At the SevenNet-0 (machine-learned potential) level, Mg substituting for Mn in MnFeRh4Al2 [P4/mmm] (1 in 4) shows a ΔE$_{sub}$ of -1.25 eV.

According to HSE, Ni substituting for Pt (site 4 of 4) in La7RuPt4 [Cm] (1 in 12) (remark: doubtful: it includes the strain energy of another functional's geometry) has a ΔE$_{sub}$ of 2.07 eV.